First-principles data

Within r²SCAN+rVV10 with HSE06 band edges, K on As's site in alpha-As2Te3 (space group C2/m) (on the 4i site with 3 Te neighbours at a mean 2.67 Å) (remark: a lower state may be missing; a further charge may be stable; this method missed its lab check) is found to have a maximum stable charge state, q_max of 0.00 e and a lowest stable charge state q of -2 e.

Within HISS, Cl on O's site in amorphous Ga-Zn oxide (Ga:Zn = 1:5) (remark: a learned potential made the glass; not checked against measurements) is found to have a standard deviation over sites of the Fermi level, counted upwards from the conduction band minimum, at which the ion takes two electrons and parts into a neutral O vacancy and a distant ion (charge +1) of 0.35 eV.

A Zn atom (with a share of the trapped electrons; neighbours O at 1.99, 2.03 and 2.15 Å; nearest metal Zn at 2.41 Å; 2.61 Å from the defect) at interstitial H (charge -1; as a hydroxyl; nearest metals Zn at 2.6 Å, Zn at 2.6 Å, Zn at 2.6 Å, Ga at 2.6 Å and Zn at 2.8 Å) in amorphous indium gallium zinc oxide with an atomic ratio of In:Ga:Zn = 1:3:6 was studied in HSE06 on r²SCAN geometries (remark: such values missed their lab check; a learned potential made the glass; it may ionize in a larger cell; metals trap two of the electrons, and in HSE06 such forms are almost never as stable as charge +1; includes a lasting rearrangement of the glass), where its nuclear quadrupole coupling constant C_Q of ⁶⁷Zn equals 24.4 MHz and its asymmetry ηQ of the quadrupole coupling tensor equals 0.59.

Within rev-vdW-DF2, SiH3Cl adsorbed on Si-terminated C54-TiSi2(111) precovered with 3.9 (Cp) per nm² (1.82 nm² cell) (remark: the layer has a lower arrangement that the search missed) is found to have a maximum Si–H bond distance in the adsorbate of 1.49 Å and a Si–Cl bond length in the adsorbate of 2.09 Å.

Within DD-PBE0 on HSE06 geometries, C on O's site next to Hf on Zr's site in monoclinic ZrO2 (space group P21/c) (charge +3, spin 1/2, on the O site with 3 Zr at a mean 2.09 Å, about C1 symmetry, nucleus: Zr with 7 O at 2.09 to 2.23 Å, 2.92 Å from the atom with the most spin) is found to have a CQ(⁹¹Zr) of 26.5 MHz and a Voronoi atomic spin population ρ of 0.009 electrons.

An O atom (neighbours Ga at 1.91 Å (which has 5 O), In at 2.05 Å (5 O), In at 2.05 Å (5 O)) in amorphous indium gallium zinc oxide with an atomic ratio of In:Ga:Zn = 2:3:1 (defect-free, quenched sample 4, 1 eV broadening, energy scale calibrated to ZnO's measured peak) was studied in r²SCAN with half a core hole (remark: not checked against measurements; a learned potential made the glass), where its O K-edge absorption intensity at the top of peak 1 of 3 (as a cross section) equals 0.90 Mb, its σ_peak (O K-edge, 2nd of 3 peaks) equals 1.39 Mb and its O K-edge XANES peak cross-section (peak 3 of 3) equals 0.41 Mb.

Within r²SCAN ΔSCF on r²SCAN+rVV10 geometries, a Si atom (in ClH2Si; bonded to 2 H and Cl, and to Si of the surface) of reacted SiH2Cl2 (split into ClH2Si (on Si) and Cl (on Si)) on adsorbate-free Si(111) (2×2) surface with adatoms and rest atoms (coverage 0.65 per nm²) (remark: its lab check passed, but had no case like this; the real surface's full reconstruction is left out; other products may be lower) is found to have a Si 2p3/2 BE (vs. E_vac of the adsorbate-free surface, one-point calibration to experiment) of 105.79 eV, a binding energy offset of the silicon 2p3/2 photoemission peak from the substrate's own peak of 1.71 eV, a Si 2p3/2 BE shift from the substrate line (initial-state part only) of 0.63 eV and a final-state contribution to the Si 2p3/2 core-level shift relative to the substrate peak of 1.08 eV.

SiICH₃(a) → SiCH₃(a) + I(a) on Ti₅Si₃(0001)-Si/Ti was studied in rev-vdW-DF2 (remark: the program warned about an electronic state; the saddle is mainly another motion than the bond's breaking), where its Si-I bond length in the transition state (breaking bond) equals 2.71 Å, its magnitude of the imaginary vibrational wavenumber at the saddle point, slab kept rigid equals 15 1/cm, its net adsorbate charge at the transition state from Bader analysis equals -0.48 e and its zero-point vibrational energy correction to the forward reaction barrier equals 0.01 eV.

Within ωB97M-V//ωB97X-D3(BJ), the gas-phase ion-pair formation e⁻ + AsMe2(SiMe3) → AsMe(SiMe3)⁺ (rearranged) + CH3⁻ + e⁻ (remark: not checked against measurements) is found to have a thermochemical threshold at 0 K of 9.79 eV.

CHCHCCHO adsorbed on Rh(100) was studied in rev-vdW-DF2, where its closest C(ads)–Rh(surf) contact equals 2.01 Å, its closest O(ads)–Rh(surf) contact equals 2.12 Å, its C–H bond length in the adsorbate equals 1.10 Å, its maximum C-C bond length within the adsorbate equals 1.44 Å and its C–O bond length in the adsorbate equals 1.33 Å.

an excess chlorine atom in a-Ti₃₅Al₁₅N₅₀ (in one cell, at the most stable site, with nearby atoms Al 2.30, Ti 2.59, Ti 2.60, Al 2.77 Å away) was studied in r2SCAN (remark: a most stable site has a host atom moved to another place, and a lower one may have been missed; a learned potential made the glass), where its ν_min of the three Cl modes (host fixed) equals 179 1/cm, its second-highest of the three vibrational frequencies of Cl in the frozen host equals 237 1/cm and its frequency of the highest of three localized Cl vibrations with the host held fixed equals 296 1/cm.

a free-standing 4-cation-layer (10-10) slab of hexagonal P-3m1 La₂O₃ (indexed on a 3.9 × 3.9 × 6.1 Å cell, 2×1 cell, with 2 HF taken up on each face per 48 Å² cell) was studied in r²SCAN on r²SCAN+rVV10 geometries (remark: not checked against measurements; the bare film is only metastable), where its average adsorption energy E_ads per HF molecule, referenced to the clean slab (negative if favourable) equals -2.966 eV.